TaMoSe4 [P-6m2]
functional: optB88-vdW
volume: 22 Å³ per atom

monoclinic HfO2 [P21/c], uniaxial strain ε = -1% along [010]
functional: DFT-PBE
energy relative to the unstrained cell: 0.975 meV/atom
uniaxial stress, positive in tension: -2.502 GPa

PtZnGa2 [P-3m1]
functional: DFT-PBE
elastic constant C44: 34.88 GPa

ordered Mg0.25Cd0.75S [Amm2], uniaxial strain ε = -1.5% along [001]
functional: DFT-PBE
energy relative to the unstrained cell: 0.529 meV/atom
uniaxial stress, positive in tension: -0.406 GPa

Ge2Si [C2/m], +0.5% biaxial strain parallel to (001)
functional: GFN1-xTB (tight binding)
calculated smallest direct gap: 0.722 eV

ordered Na0.5Li0.5TaO3 [R3]
functional: DFT-PBE
volume: 12 Å³ per atom

ZrSiO4 [Cmmm], on the lattice of ZrTiO4
functional: DFT-PBEsol
mean distance to the nearest neighbour: 1.941 Å
mean distance from the Si site to its 6 nearest neighbours: 1.926 Å

YPdBi [F-43m], same cell size and shape as YNiBi
functional: DFT-r2SCAN
Poisson's ratio (Hill average): 0.323
longitudinal speed of sound in a polycrystal: 4.619 km/s
transverse speed of sound in a polycrystal: 2.360 km/s
elastic Debye temperature: 279.4 K

GeSiO4 [P21]
functional: DFT-PBEsol
lattice constant a: 4.999 Å
lattice constant b: 5.037 Å
lattice constant c: 7.036 Å
density: 3.087 g/cm³
mean distance to the nearest neighbour: 1.665 Å
β of the conventional cell: 90.21 °

GaBNP [P3m1], at 5 gigapascals
functional: MACE-MPA-0 (machine-learned potential)
remark: without LO-TO splitting
highest zone-center phonon frequency: 603 cm⁻¹

CsCl-type VMn
functional: DFT-PBEsol
remark: without LO-TO splitting
highest zone-center phonon frequency: 257 cm⁻¹

AgBiV4O12 [P-1]
functional: WC
remark: doubtful: it includes the strain energy of another functional's geometry
formation energy: -2.0 eV per atom